We ran rev-vdW-DF2 with HSE06 band edges on Rh on Te's site in α-TeO2 in P41212 (with the pure elements as reservoirs) (remark: not checked against measurements) and found that its midgap formation energy is 2.42 eV and its stable charge state q at midgap E_F is -1 e.
We ran HSE06 on a Re-for-Mg substitution in ordered Mg0.125Zn0.875Se in F-43m (an ordered alloy, with the pure elements as reservoirs) (remark: a hybrid suits this metal reservoir poorly; not checked against measurements) and found that its midgap formation energy is 5.12 eV, its stable charge state q at midgap E_F is 1 e, its formation energy at the VBM for charge state +3 is 3.25 eV, its formation energy at the VBM for charge state +2 is 3.29 eV, its formation energy at the VBM for charge state +1 is 3.87 eV and its formation energy at the VBM for charge state 0 is 5.51 eV.
When a Re-for-Ti substitution in cubic SrTiO3 in Pm-3m (with the pure elements as reservoirs) is calculated with r2SCAN with HSE06 band edges (remark: not checked against measurements), the midgap formation energy is 3.33 eV and the stable charge state q at midgap E_F is 3 e.
When a vanadium-for-Hf substitution in HfO2 in P4_2/nmc (with the pure elements as reservoirs) is calculated with rev-vdW-DF2 with HSE06 band edges (remark: not checked against measurements), the midgap formation energy is 4.16 eV and the stable charge state q at midgap E_F is 0.00 e.
When an Ir-for-B substitution in BN in F-43m (with the pure elements as reservoirs) is calculated with HSE06 (remark: a hybrid suits this metal reservoir poorly; not checked against measurements), the midgap formation energy is 12.79 eV, the stable charge state q at midgap E_F is 0.00 e, the formation energy at the VBM for charge state +2 is 8.46 eV, the formation energy at the VBM for charge state +1 is 10.04 eV, the formation energy at the VBM for charge state 0 is 12.79 eV and the formation energy at the VBM for charge state -1 is 16.53 eV.
When a Bi-for-Ti substitution in tetragonal BaTiO3 (with the pure elements as reservoirs) is calculated with rev-vdW-DF2 with HSE06 band edges (remark: the perfect host is probably unstable at 0 K; not checked against measurements), the midgap formation energy is 7.64 eV and the stable charge state q at midgap E_F is 1 e.
We ran r2SCAN with HSE06 band edges on a Sb-for-Mg substitution in ordered Mg0.25Zn0.75Se in P-43m (an ordered alloy, with the pure elements as reservoirs) (remark: not checked against measurements) and found that its midgap formation energy is 3.83 eV and its stable charge state q at midgap E_F is 1 e.
We ran r2SCAN with HSE06 band edges on a Cu-for-Al substitution in ordered Ga0.875Al0.125As in F-43m (an ordered alloy, with the pure elements as reservoirs) (remark: not checked against measurements) and found that its midgap formation energy is 2.01 eV and its stable charge state q at midgap E_F is -2 e.